Simulation summary

## zinc-blende AsGa, complex formed by an As antisite on the Ga site and an As antisite on the Ga site ($\mathrm{As_{Ga}}$–$\mathrm{As_{Ga}}$), q = +2
r2SCAN results
remark: such values missed their lab check; one k-point can split like atoms by about 0.3 eV
As 3d E$_B$(defective) − E$_B$(pristine) in the initial-state picture for an atom 1.1 Å from the defect centre: 0.78 eV
ΔE$_B$(As 3d) relative to the perfect crystal (initial state, mean of 2 atoms 2.3 Å from the defect centre): 1.89 eV
ΔE$_B$(As 3d) relative to the perfect crystal (initial state, mean of 4 atoms 3.3 Å from the defect centre): 1.05 eV
ΔE$_B$(As 3d) relative to the perfect crystal (initial state, mean of 2 atoms 4.5 Å from the defect centre): 0.74 eV